Computed values

With r²SCAN, we obtain for Zr4CuNi (space group I422) a calculated density of 7.236 g/cm^3, a mean NN distance of 2.719 Å, a cell length a of 6.575 Å, a c of 5.172 Å and an avg. NN distance at the Cu site (10 neighbors) of 2.746 Å.